Computed values

We ran DD-PBE0 on HSE06 geometries on the complex formed by a Ta-for-Hf substitution and an In-for-Hf substitution in monoclinic HfO2 (charge -1, spin 1/2, about C1 symmetry, nucleus: Hf with 7 O at 2.05 to 2.25 Å, 3.43 Å from the atom with the most spin) (remark: hardly checked against measurements for such a metal; the isotropic part lacks core polarization) and found that its A_iso(¹⁷⁷Hf) is 7.54 MHz and its ¹⁷⁷Hf dipolar HFC A_dip (A∥ = A_iso + 2A_dip) is 0.27 MHz.